First-principles data

At the DFT-r2SCAN level, tetragonal AgTeSe2 (#107) shows an E_f of 0.00 eV atom⁻¹.
According to r2SCAN+rVV10, monoclinic Na2Ag2PaTe4 (#12) has an E_f of -0.80 eV atom⁻¹.